Simulation summary

PdAgF4, (100) film, about 11 Å thick ({110} on the underlying tetragonal axes), with Br for the outermost F / r2SCAN / work function Φ: 5.64 eV